Crystal & Space group & System & Functional & Adsorption energy ΔE_S calculated with the BEEF-vdW functional [eV] \\
\hline
cubic Cu$_3$As & Pm-3m, #221 & (111)-oriented surface & BEEF-vdW, on RPBE's structures & -0.91 \\
Co9Si4 & I4/mcm & (110) surface, slab: large & BEEF-vdW, on RPBE's structures & -2.42 \\